Calculated properties

formula; space group; method; result
La3Zn2In4; C2/m; r2SCAN; theoretical Eg 0.0 eV
Al3Zn3Mg; P6_3/m; r2SCAN; "Zn quadrupolar coupling constant CQ (absolute value) 6.86 MHz; highest-frequency Zn NQR line 2.00 MHz; aluminum electric field gradient (Vzz) -0.39 ×10²¹ V/m²; Al quadrupolar asymmetry parameter ηQ 0.88; Al quadrupolar coupling constant CQ (absolute value) 1.40 MHz; highest-frequency Al NQR line 0.376 MHz"
In3AlF6; Fmmm; r2SCAN; "per-atom electron population of the occupied F(2p) states 5.6; mean energy of the filled fluorine 2p states measured from the valence band edge -4.56 eV"
GaGd2Ge; Amm2; r2SCAN; "spontaneous magnetization 1.87 T; Fermi-level spin polarization 23 %"
ThS2Br2; C2/m; r²SCAN+rVV10; "Br quadrupolar coupling constant CQ (absolute value) 68.7 MHz; highest-frequency Br NQR line 37.4 MHz"
SnCdCl4; P2/m; r²SCAN+rVV10 shifted to the HSE06 gap; "refractive index at 589 nm for light polarized almost perpendicular to the bc plane 2.02; b-axis refractive index at 589 nm 2.10; refractive index at 589 nm at 6° to the c axis 2.13"
Tl2TeO2F4; C2/m; r²SCAN+rVV10; "O quadrupolar coupling constant CQ (absolute value) 10.5 MHz; highest-frequency O NQR line 3.14 MHz; fluorine electric field gradient (Vzz) 14.6 ×10²¹ V/m²; F quadrupolar asymmetry parameter ηQ 0.21"
Ba2HF10P; P-1; HSE06; theoretical Eg 8.4 eV